| Formula | Space group | Case | Method | Result |
|---|---|---|---|---|
| Al$_2$Ga$_3$YLa$_2$O$_{12}$ | I4$_1$/acd | - | r2SCAN meta-GGA | density 5.71 g/cm³; energy above competing phases 31 meV/atom; cohesive energy 6.15 eV/atom |
| Tc$_6$Ba$_4$O$_{19}$ | I23 | - | HSE06 hybrid DFT | computed least direct gap 0.24 eV |
| Pt$_6$TaHf$_2$ | Cmcm | - | r2SCAN meta-GGA | energy of formation -1.0 eV per atom |
| SnP2S6 | Cc | - | r2SCAN+rVV10 | energy of formation -0.3 eV per atom |
| ordered Cd$_{0.5}$Zn$_{0.5}$Se | I$\bar{4}$2d | temperature: 300 | HSE06 hybrid DFT | lattice thermal conductivity in its best direction at 300 K by the Boltzmann equation in HSE06 6.77 W/(m K); mean lattice thermal conductivity with one isotope of each element at 300 K by the Boltzmann equation in HSE06 6.77 W/(m K); share of the heat-carrying phonons' scattering that is by four-phonon collisions at 300 K by the Boltzmann equation in HSE06 14.6 %; free path beyond which half of the heat is carried at 300 K by the Boltzmann equation in HSE06 159.6 nm; lattice thermal conductivity along a at 300 K by the Boltzmann equation in HSE06 6.77 W/(m K); lattice thermal conductivity along b at 300 K by the Boltzmann equation in HSE06 6.77 W/(m K) |
| InZnMg$_3$AsSe$_4$ | R3m | (11$\bar{2}$0) surface plane | r2SCAN meta-GGA | ionization potential 5.6 eV |
| WHg$_2$O$_4$ | Pc | - | an independent-particle absorption spectrum (r2SCAN, shifted to HSE06's gap) | computed height of the onset of absorption above the band gap 0.55 eV; birefringence at 589 nm 0.541; refractive index at 589 nm 2.50 |
| K2HfReO6 | Fm-3m | (211) surface | r2SCAN+rVV10 | work function 4.4 eV |
| HfLu$_3$N$_4$ | Pm$\bar{3}$m | spin-orbit: if heavy | the Boltzmann equation for a metal (r2SCAN, scaled by Ziman's formula, with PBEsol's spin-orbit correction) | phonon-limited resistivity at 77 K by Ziman's formula in r2SCAN, with any correction for spin-orbit coupling 1.85 μΩ cm |
| Ru2ZrGe | Fm-3m | - | HSE06 hybrid DFT | least vertical distance from the electrons' band to the next, near its edge, in HSE06, up to 5 eV 0.23 eV |
| AuBiS$_2$ | P3m1 | - | rev-vdW-DF2 | net moment 0.0 μB per atom |
| PtHgZn | Pmmm | - | r2SCAN+rVV10 | density 13.18 g/cm³; cohesive energy 3.11 eV/atom; states at Fermi level 0.256 per eV per atom |
| Cs$_4$OI$_2$ | I4/mmm | - | r2SCAN+rVV10 | energy of formation -1.5 eV per atom |
| Tl2Pb2O3 | I213 | temperature: 300 | Boltzmann equation in r2SCAN | mean width of the phonons, as a share of their frequency, at 300 K by the Boltzmann equation in r2SCAN 8.46 % |
| Mg$_8$AgLu$_2$LiS$_{12}$ | F222 | - | HSE06 hybrid DFT | computed band gap 3.4 eV |
| Hf$_2$N | P4$_2$/mnm | (211) surface plane | r2SCAN meta-GGA | surface energy 2.4 J/m² |